compound & system & theory & stockholder (Hirshfeld) charge on B [e] & Hirshfeld charge on each CH3 ligand [e] & total Hirshfeld charge on the dimethylamine ligand [e] \\
\hline
gaseous BMe3(NHMe2) & name: (dimethylamine)trimethylboron & ωB97X-D3(BJ) & 0.05 & -0.15 & 0.39 \\